Computed values

Y3AuIn3 in C2/m; DFT-r2SCAN; In 5p PDOS per atom integrated over occupied states 2.5; occupied In 5p band centre relative to E$_{F}$ -2.10 eV
monoclinic SrAl$_{2}$TeO$_{6}$ in C2/c; DFT-r2SCAN; magnitude of the Al quadrupole coupling constant 6.73 MHz; highest pure quadrupole resonance frequency of aluminum 1.91 MHz; zz component of the Te electric-field-gradient tensor in its principal axis system -45.3 ×10²¹ V/m²; η of the EFG at Te 0.28
cubic La$_{12}$Ir$_{6}$Sn in Im-3; DFT-r2SCAN; optical reflectivity R at 450 nm 48 %; optical reflectivity R at 550 nm 51 %; optical reflectivity R at 633 nm 55 %; optical reflectivity R at 650 nm 56 %
Ba2LaAg in P4mm; DFT-r2SCAN (remark: With all its spins parallel, the crystal lies 10 meV per spin above this order in r2SCAN, which is far more than in the model. So its spins don't follow the model, and none of these values can be relied on); asymptotic Curie temperature 342 K
orthorhombic Ge$_{2}$ON$_{2}$ in Cmc2$_{1}$; DFT-r2SCAN; B/G ratio 0.78; compressional wave velocity 5.23 km s⁻¹; shear wave velocity 3.60 km s⁻¹; mean acoustic wave velocity 3.92 km s⁻¹; Debye temperature θ$_{D}$ 495 K; minimum lattice thermal conductivity κ$_{min}$ 1.2 W/mK
tetragonal Cs$_{2}$S$_{2}$ in P4$_{1}$2$_{1}$2; DFT-HSE06; calculated band gap 3.2 eV
orthorhombic ErAsTe in Pnma; DFT-r2SCAN; E$_{f}$ -1.3 eV/atom
monoclinic H$_{2}$SO$_{4}$ in C2/c; r2SCAN+rVV10; avg. Bader charge (H) 0.68 e; avg. Bader charge (S) 4.07 e; avg. Bader charge (O) -1.36 e
RbLiI2Br6 in P1; r2SCAN+rVV10; avg. Bader charge (Rb) 0.86 e; avg. Bader charge (Li) 0.91 e; avg. Bader charge (I) 0.51 e; avg. Bader charge (Br) -0.47 e
tetragonal CaY$_{8}$ in I4/mmm; DFT-r2SCAN; interstitial electron count per f.u. 0.73
Li4MnSnW2O12 in P1; r2SCAN+U; mean atomic volume 10 A^3/atom
tetragonal Ti$_{5}$GeSb$_{2}$ in I4/mcm; DFT-r2SCAN; mean atomic volume 18 A^3/atom